Computed values

Formula & Space group & System & Method & Remark & Result \\
\hline
amorphous In-Ga-Zn-O (In:Ga:Zn = 1:2:1) & - & Zn atom (bonded to 4 O; 3.34 Å from the defect) at an O vacancy holding two H (charge +2; as one H on metal and a hydroxyl; the missing O was bonded to 1 In, 1 Ga and 1 Zn; nearest metals Zn at 1.9 Å, Ga at 2.1 Å, In at 2.9 Å, Ga at 3.3 Å and Ga at 3.3 Å) & r²SCAN & such values missed their lab check; a learned potential made the glass & ⁶⁷Zn quadrupole coupling C_Q (eQV_zz/h) -30.3 MHz; electric field gradient asymmetry parameter 0.72 \\
orthorhombic zirconium disilicide & Cmcm & self-supporting film (orientation (001), thickness 1.1 nm), 6-layer slab at 300 K, current in the [100] direction & PBEsol + non-self-consistent spin-orbit coupling on rescaled r²SCAN geometries & not checked against measurements & width-normalised Sharvin conductance G$_{Sh}$/W 4.78 G₀/nm; ballistic conductance per unit cross-sectional area 0.339 ×10¹⁵ S/m²; ballistic conductance per area normalized to the bulk value 1.00; σ/σ$_{bulk}$ (same constant τ) 0.838 \\